According to PBEsol on HSE06 geometries, F on C's site next to a vacancy of Si in 4H-SiC (P63mc) (4H polytype, charge 0, spin 1/2, on the hexagonal site of C and the quasi-cubic site of Si, about C1 symmetry, nucleus: C with 3 Si at 1.78 to 1.80 Å, 3.34 Å from the atom with the most spin) has an isotropic ¹³C hyperfine coupling constant of 44.7 MHz, a dipolar ¹³C hyperfine coupling constant T (A∥ = a_iso + 2T) of 20.8 MHz and a Voronoi spin population of the atom of 0.237 electrons.